DFT results

crystal; space group; system; functional; calculated band-gap energy [eV]
cubic SrMoS₃; Pm3̄m; at a pressure of 4.5 GPa; HSE03; 0.0
cubic V₇AlN₂; Fm3̄m; -; BLYP; 0.0